Calculated properties

Formula & Symmetry & System & Functional & Result \\
\hline
InAl$_{3}$B$_{2}$N$_{6}$ & Cm & in the GaAl$_{3}$B$_{2}$N$_{6}$ lattice & PBE0@PBE & calculated smallest direct gap 3.306 eV \\
MnFe$_{2}$Ni$_{3}$ & C2/m & -3% [100] uniaxial strain & PBEsol & longest distance from Ni to its first shell of neighbours 2.498 Å; mean transverse strain 1.102 % \\
LuGaO$_{3}$ & P6$_{3}$/mmc & - & RPBE & calculated smallest direct gap 2.824 eV \\
LaYCuO4 & Aem2 & -1.2% biaxial strain in the (010) plane & PBE & density of states within about 0.4 eV of the Fermi level 0.167 states/eV per atom; energy relative to the unstrained cell 2.922 meV/atom; mean in-plane stress, positive in tension -2.723 GPa \\